## orthorhombic LuNiGa4 [Cmcm, No. 63]
r²SCAN results
reflectance (450 nm): 61 %
reflectance (550 nm): 62 %
reflectance (633 nm): 62 %
reflectance (650 nm): 62 %

## TaMnRuIr [F-43m]
r²SCAN results
reflectance (450 nm): 57 %
reflectance (550 nm): 54 %
reflectance (633 nm): 49 %
reflectance (650 nm): 48 %

## monoclinic La4GeAs2S [P2/m, No. 10]
r²SCAN+rVV10 results
reflectance (450 nm): 32 %
reflectance (550 nm): 29 %
reflectance (633 nm): 32 %
reflectance (650 nm): 32 %

## orthorhombic YCu2Zn [Pnma, No. 62]
r²SCAN results
reflectance (450 nm): 55 %
reflectance (550 nm): 52 %
reflectance (633 nm): 59 %
reflectance (650 nm): 60 %

## hexagonal UCuGa [P6_3/mmc, No. 194]
r²SCAN results
reflectance (450 nm): 55 %
reflectance (550 nm): 55 %
reflectance (633 nm): 54 %
reflectance (650 nm): 55 %

## Ti5GeSb3 [P63/mcm]
r²SCAN results
reflectance (450 nm): 46 %
reflectance (550 nm): 44 %
reflectance (633 nm): 48 %
reflectance (650 nm): 48 %

## orthorhombic ScZr5Rh6 [Cmmm, No. 65]
r²SCAN results
reflectance (450 nm): 34 %
reflectance (550 nm): 39 %
reflectance (633 nm): 48 %
reflectance (650 nm): 50 %

## Ta4Au2CN [P-3m1]
r²SCAN results
reflectance (450 nm): 49 %
reflectance (550 nm): 52 %
reflectance (633 nm): 56 %
reflectance (650 nm): 56 %

## cubic TiTaMn4 [F-43m, No. 216]
r²SCAN results
reflectance (450 nm): 59 %
reflectance (550 nm): 59 %
reflectance (633 nm): 59 %
reflectance (650 nm): 59 %

## tetragonal Rh4ZnGe2 [P4/mmm, No. 123]
r²SCAN results
reflectance (450 nm): 46 %
reflectance (550 nm): 47 %
reflectance (633 nm): 50 %
reflectance (650 nm): 51 %

## hexagonal Zr3Ir2Sn3 [P-62m, No. 189]
r²SCAN results
reflectance (450 nm): 52 %
reflectance (550 nm): 53 %
reflectance (633 nm): 53 %
reflectance (650 nm): 55 %

## Ti2NbZn3 [P4/mmm]
r²SCAN results
reflectance (450 nm): 53 %
reflectance (550 nm): 50 %
reflectance (633 nm): 51 %
reflectance (650 nm): 51 %